First-principles data

orthorhombic HfSi2 (space group Cmcm), 0.2 at.% excess Si
functional: RPBE + transition-state theory with r2SCAN vibrations
remark: the same calculation in r2SCAN missed its lab check on diffusion in compounds; a lower path may exist
Arrhenius activation energy at 300 °C of the net-transport (not tracer) diffusivity of Si (along a): 2.21 eV
log10 of the net-transport (not tracer) diffusivity of Si in cm²/s at 100 °C (along a): -30.6
log10 of the net-transport (not tracer) diffusivity of Si in cm²/s at 300 °C (along a): -20.2
log10 of the net-transport (not tracer) diffusivity of Si in cm²/s at 400 °C (along a): -17.3